First-principles data

Sn3Si (space group P3m1), -1.5% axial strain in the [0001] direction / PET-OMat-S (machine-learned potential) / volume 32.0 Å³/atom
ScInN2 (space group R-3m) / rev-vdW-DF2 / volume 12.1 Å³/atom
Pt2NiCuAl5 (space group P3m1) / DFT (PBEsol) / volume 16.1 Å³/atom
PbSi4CGe4 (space group R3m) / rev-vdW-DF2 / volume 20.9 Å³/atom